First-principles data

We ran r2SCAN on r2SCAN+rVV10 geometries on intact adsorbed Hf(OMe)4 on low-cristobalite SiO2 (101) facet carrying trimethylsilyloxy groups at 2.4/nm² and OH at 2.4/nm² (surface concentration Γ = 0.61 nm⁻²) (remark: one of several forms of this termination) and found that its shift of the vacuum level by the adsorbate (relative to the adsorbate-free surface) is -0.20 eV.

When NbN [Fm-3m] (in tension along [211], other stresses relaxed) is calculated with r2SCAN (remark: in r2SCAN the structure is unstable, or nearly so, even before it's strained), the transverse strain (perpendicular to the load and to [01-1], at 1% tensile strain) is -0.5 %, the transverse strain (perpendicular to the load and to [01-1], at 2.5% tensile strain) is -1.1 %, the transverse strain (perpendicular to the load and to [01-1], at 5% tensile strain) is -2.2 %, the transverse strain (perpendicular to the load and to [01-1], at 7.5% tensile strain) is -3.3 %, the transverse strain (perpendicular to the load and to [01-1], at 10% tensile strain) is -4.7 % and the transverse strain (perpendicular to the load and to [01-1], at 12.5% tensile strain) is -6.0 %.

When Hf0.75Zr0.25O2:Gd (Pca2₁, 6.25% cation-site substitution, 1.56% of O sites vacant for charge balance) (unstressed, one Hf23Zr7Gd2O63 SQS, uniform polarization inversion, polar → tetragonal → reversed polar) is calculated with r2SCAN+rVV10 (remark: not checked against measurements; the tetragonal structure is distorted), the switching barrier is 59.6 meV per formula unit, the energy of the reversed state relative to the start, with the dopants left in place is 23.0 meV per formula unit and the spontaneous polarization (half the charge switched along c) is 49.0 μC/cm².

We ran dielectric-dependent range-separated hybrid r2SCAN on Nb_i (intralayer) in free-standing monolayer 2H-MoS2 and found that its most stable charge with Fermi level in mid gap is 0.00 e, its highest stable charge is 1 e and its lowest stable charge is -1 e.

When an In atom (bonded to 6 O and 1 H; to 6 O without the defect; 1.98 Å from the defect) at interstitial H (charge -1; as H on metal; nearest metals In at 1.9 Å, In at 2.0 Å, In at 2.9 Å, Zn at 3.1 Å and Zn at 3.4 Å) in a-In-Zn-O (cation ratio In:Zn = 5:1) is calculated with r2SCAN (remark: such values missed their lab check, which had only other elements; a learned potential made the glass; usually not the lowest form at this charge), the quadrupole coupling C_Q of ¹¹⁵In is -166 MHz and the field-gradient asymmetry η is 0.73.

When a single Ir atom adsorbed at the B step edge (triangular microfacet) of Pd(111) is calculated with r2SCAN+rVV10 (remark: this method missed its lab check on metal adatoms; the adatom is metastable, as it's lower once it enters or rearranges the surface; the slab's magnetism may be an artefact), the adsorption energy at the step's foot, from the free atom (negative if bound) is -5.680 eV.

When the cleavage of the Si–O bond in the Ti silicate model cluster Si(OH)3-OTi(OH)3 by aqueous H3PO4 (3 additional explicit H₂O, etchant at 1 mol L⁻¹, associative reaction path) is calculated with PBE0-D3(BJ)/SMD//B3LYP-D4 (remark: this method missed its lab check; the change with temperature is unreliable; the metal has fewer neighbors than in many solids, so may react far more easily than its film; the metal may hold too few waters; forms with a further bridge, which can be much lower, were left out), the log10 of the Eyring rate per bond in s⁻¹ (80 °C, 1 mol/L of etchant) is 3.3 and the log10 of the Eyring rate per bond in s⁻¹ (160 °C, 1 mol/L of etchant) is 3.1.

When an O atom (bonded to 1 In, 1 Ga and 1 Zn; 2.76 Å from the defect) at interstitial H (charge -1; as H on metal; nearest metals Ga at 1.6 Å, In at 2.6 Å, Ga at 2.7 Å, Zn at 2.7 Å and Ga at 2.8 Å) in amorphous In-Ga-Zn-O (In:Ga:Zn = 2:1:1) is calculated with r2SCAN (remark: such values missed their lab check; a learned potential made the glass; usually not the lowest form at this charge), the quadrupole coupling C_Q of ¹⁷O is 5.25 MHz and the field-gradient asymmetry η is 0.69.

We ran optB88-vdW on rev-vdW-DF2 geometries on an ordered monolayer of the amine C18H39N (R-NH2 → RNH2*, R = octadecyl) on bare ZnO(10-10) in the wurtzite structure (3.98 molecules/nm², 2 per cell) (remark: this kind of calculation missed its lab check; such changes were mostly too negative) and found that its change in work function on coating (the step in the vacuum level, with no band bending) is -2.46 eV.

We ran TASK on an N vacancy plus Cl close to the interface between SiO2 and the (1-100) face of GaN (0.5 Å from interface 1 on the GaN side) (remark: one site in one model; a metastable level in HSE06; includes a wider rearrangement of the stack; its depth differs with its charge; the same calculation in HSE06 missed its lab check) and found that its transition level above valence band of GaN (+2/+1) is 2.64 eV and its transition level above valence band of GaN (+1/0) is 0.89 eV.

We ran r2SCAN on HSE06 geometries on a complex of C substituting for N and H in an interstitial position (C_N–H_i) in c-boron nitride (charge -1, spin 1/2, about Cs symmetry, nucleus: B with 1 C at 1.56 Å and 3 N at 1.58 to 1.59 Å, 2.16 Å from the atom with the most spin) (remark: this charge is never the stable one; in a test radical the isotropic part was over 25% off the all-electron value) and found that its isotropic ¹¹B hyperfine coupling a is 26.4 MHz and its axial ¹¹B hyperfine coupling b (A∥ = a + 2b) is 2.02 MHz.

When the gas-phase protolysis Ti(N(CH3)2)2Cl2 + CH3OH → Ti(N(CH3)2)(CH3O)Cl2 + HN(CH3)2 is calculated with transition-state theory with Eckart tunneling on PBE0-D3(BJ)//ωB97X-D3(BJ) (remark: the same calculation in ωB97M-V missed its lab check on rates; overstated, as the saddle lies below the reactants), the log10 of the rate constant in cm³ molecule⁻¹ s⁻¹ (100 °C, high-pressure limit) is -14.8, the log10 of the rate constant in cm³ molecule⁻¹ s⁻¹ (200 °C, high-pressure limit) is -14.9, the log10 of the rate constant in cm³ molecule⁻¹ s⁻¹ (300 °C, high-pressure limit) is -14.9 and the log10 of the rate constant in cm³ molecule⁻¹ s⁻¹ (400 °C, high-pressure limit) is -14.9.